Calculations on BaO3V in Pm-3m with DFT-r2SCAN yield a largest atomic moment of 0.87 μB, a magnetisation of 0.19 T, a size of the spin polarisation at Fermi level of 100 % and a lead of parallel spins over the best other order of 13 meV per magnetic atom.
With DFT-r2SCAN, we obtain for Ti4CoNi in P4/mmm a largest atomic moment of 1.23 μB, a magnetisation of 0.09 T, a size of the spin polarisation at Fermi level of 5 % and a lead of parallel spins over the best other order of 2 meV per magnetic atom.